First-principles data

- tetragonal B₃N₂As (I-4m2), neutral N self-interstitial (Nᵢ), pure-element reservoirs, 30-atom supercell: LAK (remark: doubtful: it includes the strain energy of another functional's geometry) energy of formation 1.71 eV